DFT results

Compound & Space group & System & Method & Remark & Substitutional energy [eV] \\
\hline
YAg2Al2 & Cmme & In_Al defect (5-fold site), substitution level 1/12 & AM05 & doubtful: it includes the strain energy of another functional's geometry & 0.36 \\
MnNi3S4 & P-43m & N_S defect, substitution level 1/16 & DFT-PBEsol & - & 1.61 \\